HSE06 run on an O vacancy with added 2 H near the interface of orthorhombic Hf0.5Zr0.5O2(100) on amorphous SiO2, 5.9 Å into the orthorhombic Hf0.5Zr0.5O2 from interface 1 (remark: one site in one model; a metastable level; the passivant doesn't stay bonded at the defect; this method missed its lab check) finished: trap energy above the o-Hf0.5Zr0.5O2 valence band maximum, +4/+3 transition = 3.57 eV, trap energy above the o-Hf0.5Zr0.5O2 valence band maximum, +3/+2 transition = 1.40 eV
TASK run on O vacancy plus N close to the interface between orthorhombic-phase Hf0.5Zr0.5O2(100) and amorphous Al2O3, 0.0 Å into the amorphous Al2O3 from interface 1 (remark: one site in one model; one charge is only metastable; the glass itself may hold the carrier; includes a wider rearrangement of the stack; its depth differs with its charge; the same calculation in HSE06 missed its lab check) finished: trap energy above the o-Hf0.5Zr0.5O2 valence band maximum, +5/+4 transition = 0.28 eV